Calculated properties

F-terminated m-HfO2(-111) (18.3 F nm⁻²), reaction Hf* + 4 F* + SiCl4(g) → Hf vacancy + HfF3Cl(g) + SiFCl3(g) at a top Hf atom (originally bonded to already come out onto the surface, 6.3 Å from its site, and has 6 F), reconstructed surface, 1.31 nm² cell by rev-vdW-DF2//r2SCAN+rVV10 (remark: r2SCAN+rVV10 missed its lab check on which materials etch; the surface has many rebuilt forms, and lower ones may exist; the surface is metastable, as it has a lower form) -> net reaction energy per atom removed 1.97 eV
bulk Mo [Im-3m], etch reaction Mo(s) + 5 CO(g) → Mo(CO)5(g) by RPBE//r2SCAN+rVV10 (remark: only r2SCAN+rVV10 has a lab check's verdict) -> net reaction energy per atom removed -3.05 eV